| Compound | Symmetry | Functional | Birefringence δ | Index of refraction (n) | experiment |
|---|---|---|---|---|---|
| rock-salt GaN | - | r2SCANh, of the electrons alone, at long wavelengths | 0.000 | 2.620 | GaN (wurtzite, P63mc): refractive index = 2.29 (at 1240 nm) |
| TeSeO4 | Ima2, #46 | HSE06, of the electrons alone, at long wavelengths | 0.397 | 1.984 | - |
| KSb3S5 | P21/c, #14 | r2SCAN, of the electrons alone, at long wavelengths | 0.584 | 2.798 | - |
| NaLaHg2Ti4O12 | Imm2, #44 | r2SCANh, of the electrons alone, at long wavelengths | 0.053 | 2.415 | - |